1. amorphous WO3, reaction W-O + H2 → W-H + H-O of one molecule with one W-O bond, at one 1.69 Å bond picked as typical, with the attacked W bonded to 5 O, and the leaving O to 1 W, with the molecule beside it, before it reacts: r2SCAN+rVV10 (remark: a learned potential made the glass; its cells are open ones, with large voids) q$_{Bader}$(attacked W) 2.98 e, QTAIM charge of the leaving O atom -0.79 e, partial charge (Bader) on the attacking H of the molecule 0.02 e, q$_{Bader}$(transferred H) -0.01 e